DFT results

compound  system  method  remark  energy of the initial state relative to the neutral site alone and HCl in the gas [eV]  energy of the transition state relative to the neutral site alone and HCl in the gas [eV]  energy of the final state relative to the neutral site alone and HCl in the gas [eV]
a regular Si-O bond near the interface of amorphous La2O3 on amorphous SiO2  2.7 Å into the amorphous SiO2 from interface 1, total charge 0, reaction: Si-O + HCl → Si-Cl + H-O  r2SCAN  one path at one site in one model; not checked against measurements  -0.20  2.76  -0.72